Simulation summary

ordered Ga0.4Al0.6Sb (C2), (100) surface, d_slab = 9.7 Å | PBEsol | average distance from each atom to its closest neighbor: 2.682 Å | slab thickness d between the centres of the outermost atoms: 8.439 Å | shortest interatomic distance d_min: 2.640 Å
W3TaMo2B2P2 (Pm) | LDA | near-Fermi-level density of states (DOS, window half-width ≈ 0.4 eV): 0.528 states/eV per atom
ordered WSe1.75S0.25, Sb(W) center (next to 6 Se) in a sheet, 25% Sb substitution | HSE06 (remark: doubtful) | vacuum work function: 4.9 eV
MnP-type NiSi, (100) surface, d_slab = 5.1 Å | PBE (remark: doubtful: it includes the strain energy of another functional's geometry) | surface energy γ: 2.2 J m⁻²
Cs2PbSnBrCl5 (I4mm) | PBEsol | hole effective mass m_h* harmonically averaged over directions: 0.155 m_0
cubic BP, (110) surface, d_slab = 11.2 Å | WC | E_vac − E_VBM: 5.4 eV
Hg4TiGeSe8 (C2) | LDA | V/N: 25 Å3/atom
LiZn (Fd-3m), (001) surface, 8.9 Å film | PBE+D3(BJ) | vacuum work function: 3.2 eV
InGaAlAs3 (P3m1) | PBEsol | V/N: 25 Å3/atom
LiCuHgI4 (P222) | PET-OMat-S (machine-learned potential) | polycrystalline shear modulus in the Voigt-Reuss-Hill approximation: 6.56 GPa | aggregate Young's modulus Y (VRH): 17.03 GPa | maximum phonon frequency at Γ (simulation cell): 282.1 cm⁻¹ | mixing energy relative to Cu2HgI4 and Li2HgI4 in the P-42m structure: 0.967 meV/atom | ν_VRH: 0.298 | isotropic aggregate V_P: 2.117 km s⁻¹
fluorite-type CoSi2 (Fm-3m), Zn substituting for Si, 1 in 16 | LDA (remark: doubtful: it includes the strain energy of another functional's geometry) | energy of substitution: 1.3 eV
Cs2AgGaCl6 (P-3m1), (11-20) surface, 14.8 Å film | PBE | average distance from each atom to its closest neighbor: 2.637 Å | slab thickness d between the centres of the outermost atoms: 14.46 Å | shortest interatomic distance d_min: 2.392 Å
Bi2Sb2Se3Te3 (Cm), Pb(Bi) center (next to 6 Se), 1 of 6 replaced | PBE+D3(BJ) | lattice constant a: 7.246 Å | b lattice parameter: 4.212 Å | lattice constant c: 19.58 Å | ⟨d⟩ from the doped site to its 6 NNs: 3.037 Å | volume change per atom: -0.508 %
vacancy-ordered double perovskite Cs2TeBr6 | PBE | maximum phonon frequency at Γ (simulation cell): 183.3 cm⁻¹
monoclinic InSe, 2D form, 3L | r2SCAN+D3(BJ) | average distance from each atom to its closest neighbor: 2.665 Å | height difference Δz between the highest and lowest atoms: 12.69 Å | average layer-to-layer distance: 4.723 Å
HfTaNbC3 (P3m1), neutral Hf(Nb) center, 24-atom cell, μ_i = μ_i(pure element) | r2SCAN | defect formation enthalpy ΔH_f: -1.0 eV
ordered Cs0.5Rb0.5O (Imm2), (100) surface, d_slab = 10.5 Å | SevenNet-0 (machine-learned potential) | surface energy γ: 0.3 J m⁻²
Hf2Ti3NbN6 (C2/m) | r2SCAN | lattice constant a: 16.06 Å | b lattice parameter: 3.100 Å | lattice constant c: 5.350 Å | interaxial angle β in the conventional cell: 109.3 °
HfGeSi4N8 (I-4) | LDA (remark: doubtful: it includes the strain energy of another functional's geometry) | mixing energy relative to GeSi2N4 and HfSi2N4 in the I-42d structure: 78.78 meV/atom
sinoite (Si2N2O), As(O) center, 1 of 6 replaced | PBEsol | theoretical widest DOS gap near the Fermi level E_F: 2.915 eV | theoretical energy gap between occupied and unoccupied states: 0.712 eV
1T-Li2MnO2, (0001) surface, d_slab = 5.2 Å | PBEsol+U | total magnetic moment per atom: 1.0 μB/atom
Hf5NbC2N4 (P-3m1), Zr(Hf) center (site 1 of 3), 20% Zr substitution | PBEsol | lattice constant a: 3.195 Å | lattice constant c: 15.61 Å | ⟨d⟩ from the doped site to its 6 NNs: 2.296 Å | volume change per atom: 0.703 %
MoP (P63/mmc) | r2SCAN | near-Fermi-level density of states (DOS, window half-width ≈ 0.2 eV): 0.415 states/eV per atom | average electron speed at the Fermi level: 6.119 10⁵ m/s
Hf2ZrSe6 (P-3m1), neutral Se vacancy (site 1 of 3), 36-atom cell | PBE+D3(BJ) (remark: doubtful: the moment doesn't fit the electron count, so bands are partly filled on this k-mesh) | total spin moment per cell: 1.262 μB | maximum spin magnetic moment on a single atom: 0.173 μB
MnFeCo2 (Immm), (010) surface, d_slab = 4.1 Å | PBEsol (remark: doubtful: it includes the strain energy of another functional's geometry) | surface energy γ: 2.8 J m⁻²
WSiC2 (P3m1), N(C) center (next to 4 Si), 1 of 16 replaced | rev-vdW-DF2 | near-Fermi-level density of states (DOS, window half-width ≈ 0.4 eV): 0.347 states/eV per atom
wurtzite ZnSe (P63mc) | HSEsol | theoretical direct band gap: 2.438 eV; vs measured: band gap 2.8 eV (wurtzite, 0 K, direct)
AgCu3O2 (R-3m), (0001) surface, d_slab = 9.2 Å | MACE-MPA-0 (machine-learned potential) | surface energy γ: 0.3 J m⁻²
hcp Sc (P63/mmc), Ti substituting for Sc, 1 in 36 | PBEsol | lattice constant a: 3.266 Å | lattice constant c: 5.068 Å | ⟨d⟩ from the doped site to its 12 NNs: 3.155 Å | volume change per atom: -0.953 %
CdHgSSe (P3m1), P(Se) center, 1 of 9 replaced | PBE+D3(BJ) (remark: doubtful: it includes the strain energy of another functional's geometry) | energy of substitution: 1.9 eV
In4As3N (P-43m) | PBE | near-Fermi-level density of states (DOS, window half-width ≈ 0.4 eV): 0.138 states/eV per atom | maximum phonon frequency at Γ (simulation cell): 386.8 cm⁻¹ | mixing energy relative to InAs and InN in the F-43m structure: 125.8 meV/atom
WTiRu2O8 (Cmm2) | AM05 | near-Fermi-level density of states (DOS, window half-width ≈ 0.4 eV): 0.380 states/eV per atom